Simulation summary

r2SCAN+rVV10 gives monoclinic La2SiCl2 (C2/m, monoclinic) a ΔEf of -1.9 eV/atom. r2SCAN gives monoclinic LiBiF4 (P21/c, monoclinic) a ΔEf of -2.7 eV/atom. r2SCAN+rVV10 gives rhombohedral Hf2TeI2 (R-3m, rhombohedral) a ΔEf of -0.7 eV/atom. r2SCAN predicts that monoclinic Na3Mg2TaO6 (C2/m, monoclinic) has a ΔEf of -2.7 eV/atom. r2SCAN predicts that orthorhombic Zr2O (Pnnm, orthorhombic) has a ΔEf of -2.0 eV/atom. r2SCAN gives monoclinic Rb2Hf2O5 (C2/m, monoclinic) a ΔEf of -3.0 eV/atom. r2SCAN+rVV10 predicts that cubic Cs3AlCl6 (Fm-3m, cubic) has a ΔEf of -2.2 eV/atom. r2SCAN predicts that MoAs2Te2 (P3m1) has a ΔEf of -0.2 eV/atom. LDA gives tetragonal LuTaCN (P4/nmm, tetragonal) a ΔEf of -1.4 eV/atom. r2SCAN gives orthorhombic Mg3Pd2AuH3 (Pmmm, orthorhombic) a ΔEf of -0.4 eV/atom. HSE06 gives tetragonal BiF5 (I4/m, tetragonal) a ΔEf of -1.8 eV/atom. r2SCAN gives rhombohedral LiSn2As2 (R-3m, rhombohedral) a ΔEf of -0.3 eV/atom. r2SCAN gives orthorhombic RbTlPb2F6 (Amm2, orthorhombic) a ΔEf of -2.5 eV/atom. r2SCAN gives Li7SrAg (P4/mmm) a ΔEf of 0.0 eV/atom. r2SCAN gives NaCu3O2 (Ibam) a ΔEf of -0.8 eV/atom. PBEsol predicts that orthorhombic La2RuN3 (Immm, orthorhombic) has a ΔEf of -1.0 eV/atom.